| crystal | case | method | remark | NQCC C_Q for ¹⁷O [MHz] |
|---|---|---|---|---|
| non-crystalline InGaZnO4 | O atom (bonded to 1 In, 1 Ga and 1 Zn; 3.71 Å from the defect) at interstitial H (charge +1; as a hydroxyl; nearest metals Ga at 2.3 Å, Zn at 2.4 Å, Zn at 2.6 Å, In at 2.8 Å and In at 2.8 Å) | HSE06 on r2SCAN geometries | such values missed their lab check; a learned potential made the glass; includes a lasting rearrangement of the glass | 5.83 |